LAK on r²SCAN geometries predicts that a Ga atom (bonded to 4 O; 3.82 Å from the defect) at interstitial H (charge -1; as H on metal; nearest metals Ga at 1.6 Å, Zn at 1.8 Å, Ga at 3.0 Å, Zn at 3.2 Å and Ga at 3.3 Å) in low-density amorphous InGaZnO4 (5.24 g/cm³) (remark: such values missed their lab check; a learned potential made the glass; usually not the lowest form at this charge) has a C_Q(⁷¹Ga) of 9.9 MHz.